DFT results

crystal  symmetry  system  functional  surface energy [J/m2]
CaNb₄O₈ (calcium niobium oxide)  Cm  (111) face  r²SCAN  0.73
Ga2AlN3  Imm2  (010) surface  r²SCAN  2.04
GeS2  I-42d  (112) surface  r²SCAN  0.45
ordered Ge₀.₅Si₀.₅N  P3m1  (112̄0) face  r²SCAN+rVV10  0.87